Computed values

According to r2SCAN ΔSCF, a Zn atom (with a share of the trapped electrons; neighbours O at 1.98, 2.01 and 2.04 Å; nearest metal In at 2.56 Å; 1.89 Å from the defect) at an O vacancy holding one H (charge -1; as H on metal; the missing O was bonded to 2 In and 2 Zn; nearest metals Zn at 1.9 Å, In at 1.9 Å, Zn at 2.4 Å, In at 2.6 Å and Zn at 3.0 Å) in amorphous InZnO_x (In/Zn = 1/2) (remark: not checked against measurements; a learned potential made the glass; it may ionize in a larger cell; metals trap two of the electrons, and in HSE06 such forms are almost never as stable as charge +1; without the cell's charged background, about 0.2 eV higher per unit of positive charge) has a Zn 2p core-level binding energy shift relative to the Zn average in the defect-free film of -0.16 eV. At the HSE06 ΔSCF on r2SCAN geometries level, a Zn atom (with a share of the trapped electrons; neighbours O at 1.97 and 2.03 Å; nearest metal Zn at 2.47 Å; 1.23 Å from the defect) at an O vacancy with one H 2.7 Å away (charge -1; as H on metal; the missing O was bonded to 1 In and 2 Zn; the metals nearest to the vacant site are Zn at 1.2 Å, Zn at 1.8 Å, In at 2.3 Å, Ga at 2.9 Å and Ga at 2.9 Å) in amorphous InGaZnO4 (a-InGaZnO4) (remark: not checked against measurements; a learned potential made the glass; metals trap two of the electrons, and in HSE06 such forms are almost never as stable as charge +1; without the cell's charged background, about 0.2 eV higher per unit of positive charge) shows a Zn 2p core-level binding energy shift relative to the Zn average in the defect-free film of 0.40 eV. At the HSE06 ΔSCF on r2SCAN geometries level, a Zn atom (neighbours O at 1.92, 1.93, 2.03 and 2.06 Å; nearest metal In at 3.12 Å) in amorphous InZnO_x (In/Zn = 1/1) (no defects, quench #7) (remark: not checked against measurements; a learned potential made the glass) shows a Zn 2p core-level binding energy shift relative to the Zn average in the defect-free film of -0.07 eV. At the LAK ΔSCF on r2SCAN geometries level, a Zn atom (neighbours O at 1.86, 1.91 and 1.94 Å; nearest metal Zn at 2.76 Å; 2.15 Å from the defect) at an O vacancy (charge +2; the missing O was bonded to 3 Zn; nearest metals Zn at 2.1 Å, Zn at 2.7 Å, Zn at 2.7 Å, Ga at 3.2 Å and Zn at 3.3 Å) in amorphous GaZnO_x (Ga/Zn = 1/2) (remark: not checked against measurements; a learned potential made the glass; includes a lasting rearrangement of the glass; without the cell's charged background, about 0.2 eV higher per unit of positive charge) shows a Zn 2p core-level binding energy shift relative to the Zn average in the defect-free film of 0.64 eV. At the r2SCAN ΔSCF level, a Zn atom (neighbours O at 2.01, 2.02, 2.04 and 2.07 Å; H at 1.69 Å; nearest metal Ga at 2.76 Å; 1.69 Å from the defect) at interstitial H (charge -1; as H on metal; nearest metals Zn at 1.7 Å, Ga at 1.7 Å, Zn at 2.5 Å, Zn at 2.9 Å and Zn at 3.1 Å) in amorphous In-Ga-Zn oxide (In:Ga:Zn = 1:3:6) (remark: not checked against measurements; a learned potential made the glass; usually not the lowest form at this charge; without the cell's charged background, about 0.2 eV higher per unit of positive charge) shows a Zn 2p core-level binding energy shift relative to the Zn average in the defect-free film of -0.28 eV. At the HSE06 ΔSCF level, a Zn atom (bonded to 3 O at 1.98 to 2.23 Å and 1 Ga at 2.56 Å; 1.5 Å from the defect's centre; 6.5 Å into the amorphous InGa3Zn2O8 from the interface) at an O vacancy (charge 0; 6.5 Å into the amorphous InGa3Zn2O8 from the interface) in a stack of non-crystalline Al2O3 layer over a non-crystalline InGa3Zn2O8 underlayer (remark: atoms' shifts narrowly missed their lab check; one small model of the interface) shows a zinc 2p binding energy minus its average over the interior of the amorphous InGa3Zn2O8 lacking the defect of 0.06 eV. At the LAK ΔSCF on r2SCAN geometries level, a Zn atom (with a share of the trapped electrons; neighbours O at 1.93, 1.97 and 2.16 Å; nearest metal Ga at 2.37 Å; 4.59 Å from the defect) at an O vacancy holding one H (charge -1; as H on metal; the missing O was bonded to 2 Ga and 1 Zn; nearest metals Zn at 1.8 Å, Ga at 1.8 Å, Ga at 2.4 Å, Ga at 3.0 Å and Ga at 3.2 Å) in amorphous Ga-Zn oxide (Ga:Zn = 2:1) (remark: not checked against measurements; a learned potential made the glass; it may ionize in a larger cell; metals trap two of the electrons; without the cell's charged background, about 0.2 eV higher per unit of positive charge) shows a Zn 2p core-level binding energy shift relative to the Zn average in the defect-free film of -0.62 eV. At the HSE06 ΔSCF on r2SCAN geometries level, a Zn atom (neighbours O at 1.82, 1.88 and 1.94 Å; nearest metal Ga at 2.72 Å; 3.38 Å from the defect) at an O vacancy (charge +2; the missing O was bonded to 1 In, 1 Ga and 2 Zn; nearest metals Ga at 2.5 Å, In at 2.6 Å, Zn at 2.6 Å, Zn at 3.4 Å and Ga at 3.5 Å) in non-crystalline In–Ga–Zn oxide with [In]:[Ga]:[Zn] = 1:2:1 (remark: not checked against measurements; a learned potential made the glass; without the cell's charged background, about 0.2 eV higher per unit of positive charge) shows a Zn 2p core-level binding energy shift relative to the Zn average in the defect-free film of 1.15 eV. According to HSE06 ΔSCF on r2SCAN geometries, a Zn atom (neighbours O at 1.94, 2.01 and 2.04 Å; H at 1.66 Å; nearest metal Zn at 2.73 Å; 1.66 Å from the defect) at an O vacancy holding two H (charge 0; as two H on metals; the missing O was bonded to 4 Zn; nearest metals Zn at 1.9 Å, Zn at 1.9 Å, Zn at 2.3 Å, Zn at 2.4 Å and Zn at 3.1 Å) in amorphous In-Zn oxide (In:Zn = 1:5) (remark: not checked against measurements; a learned potential made the glass) has a Zn 2p core-level binding energy shift relative to the Zn average in the defect-free film of 0.44 eV. At the r2SCAN ΔSCF level, a Zn atom (neighbours O at 1.92, 1.97, 2.02 and 2.03 Å; nearest metal In at 2.91 Å; 1.92 Å from the defect) at an O vacancy (charge +2; the missing O was bonded to 2 In and 1 Zn; nearest metals Zn at 1.9 Å, In at 1.9 Å, In at 2.3 Å, In at 3.1 Å and In at 3.2 Å) in non-crystalline In–Ga–Zn oxide with [In]:[Ga]:[Zn] = 4:1:1 (remark: not checked against measurements; a learned potential made the glass; without the cell's charged background, about 0.2 eV higher per unit of positive charge) shows a Zn 2p core-level binding energy shift relative to the Zn average in the defect-free film of 0.08 eV. At the PBEsol ΔSCF on r2SCAN geometries level, a zinc–titanium defect pair (Zn_In–Ti_In) in bixbyite In2O3 (Ia-3) (charge 0, on the In site with 6 O at 2.18 Å and the In site with 6 O at 2.13 to 2.23 Å, atom: Zn with 5 O at 2.01 to 2.50 Å, part of the defect) (remark: such values missed their lab check, which had only other elements) shows a Zn 2p binding energy minus that of zinc substituting for indium in charge state -1 of 0.66 eV. At the LAK ΔSCF on r2SCAN geometries level, a Zn atom (with a share of the trapped electrons; neighbours O at 1.96, 1.98 and 2.23 Å; nearest metal Zn at 2.42 Å; 2.22 Å from the defect) at interstitial H (charge -1; as a hydroxyl; nearest metals Zn at 2.2 Å, Zn at 2.3 Å, Zn at 2.3 Å, Zn at 2.4 Å and Zn at 2.5 Å) in amorphous GaZnO_x (Ga/Zn = 1/5) (remark: not checked against measurements; a learned potential made the glass; it may ionize in a larger cell; metals trap two of the electrons, and in HSE06 such forms are almost never as stable as charge +1; without the cell's charged background, about 0.2 eV higher per unit of positive charge) shows a Zn 2p core-level binding energy shift relative to the Zn average in the defect-free film of -0.10 eV.